DFT results

MgRhTe (F-43m)
functional: r2SCAN meta-GGA
real permittivity ε′ at 633 nm: 2.5
Im(ε) at 633 nm: 5.4

BaCaRh2Ge2 (P4mm)
functional: r2SCAN+rVV10
real permittivity ε′ at 633 nm: 0.54
Im(ε) at 633 nm: 17

PdAg2Zn (P4/mmm)
functional: r2SCAN meta-GGA
real permittivity ε′ at 633 nm: -11
Im(ε) at 633 nm: 16

Li4MnBr6F (F-43m)
functional: r2SCAN+U+rVV10
real permittivity ε′ at 633 nm: 2.3
Im(ε) at 633 nm: 0.36

MnCu4 (I4/m)
functional: r2SCAN meta-GGA
real permittivity ε′ at 633 nm: -3.2
Im(ε) at 633 nm: 16

ScRh2Zn (P4/mmm)
functional: r2SCAN meta-GGA
real permittivity ε′ at 633 nm: 3.5
Im(ε) at 633 nm: 18

HfMnNiAl5 (I4mm)
functional: r2SCAN meta-GGA
real permittivity ε′ at 633 nm: 1.9
Im(ε) at 633 nm: 26

LaPdAg (Pmma)
functional: r2SCAN meta-GGA
real permittivity ε′ at 633 nm: 0.99
Im(ε) at 633 nm: 10

CaZn2Ga3 (P6/mmm)
functional: r2SCAN meta-GGA
real permittivity ε′ at 633 nm: -5.7
Im(ε) at 633 nm: 20

Zr2AuGa2 (P4/mbm)
functional: r2SCAN meta-GGA
real permittivity ε′ at 633 nm: 7.4
Im(ε) at 633 nm: 21

MgIr3Al2 (Cmmm)
functional: r2SCAN meta-GGA
real permittivity ε′ at 633 nm: 2.2
Im(ε) at 633 nm: 14

ZnAl2 (Pnma)
functional: r2SCAN meta-GGA
real permittivity ε′ at 633 nm: -34
Im(ε) at 633 nm: 45

Au3In2Sb2 (C2/m)
functional: r2SCAN meta-GGA
real permittivity ε′ at 633 nm: -11
Im(ε) at 633 nm: 26

Nb2Au3 (I4/mmm)
functional: r2SCAN meta-GGA
real permittivity ε′ at 633 nm: -5.8
Im(ε) at 633 nm: 15

La2YMg3Ir2Pt (Amm2)
functional: r2SCAN meta-GGA
real permittivity ε′ at 633 nm: -1.2
Im(ε) at 633 nm: 18

ZrTaNi2 (Amm2)
functional: r2SCAN meta-GGA
real permittivity ε′ at 633 nm: 3.5
Im(ε) at 633 nm: 21

CePdSn (Pnma)
functional: r2SCAN meta-GGA
real permittivity ε′ at 633 nm: 2.0
Im(ε) at 633 nm: 17

Ti3Ta2Mn3 (Immm)
functional: r2SCAN meta-GGA
real permittivity ε′ at 633 nm: -0.01
Im(ε) at 633 nm: 20

Y3Mg2Pd2CuAl (Amm2)
functional: r2SCAN meta-GGA
real permittivity ε′ at 633 nm: -5.8
Im(ε) at 633 nm: 18

ZnAlB (P-3m1)
functional: r2SCAN meta-GGA
real permittivity ε′ at 633 nm: -23
Im(ε) at 633 nm: 25

La2Ru2B2C (C2/m)
functional: r2SCAN meta-GGA
real permittivity ε′ at 633 nm: 4.8
Im(ε) at 633 nm: 14

La4Ni3Sb8 (I-42m)
functional: r2SCAN+rVV10
real permittivity ε′ at 633 nm: 0.83
Im(ε) at 633 nm: 9.8

europium digermanide (EuGe2) (Cmmm)
functional: r2SCAN meta-GGA
real permittivity ε′ at 633 nm: -5.0
Im(ε) at 633 nm: 15

LaAu5In (P4/nmm)
functional: r2SCAN meta-GGA
real permittivity ε′ at 633 nm: -6.4
Im(ε) at 633 nm: 24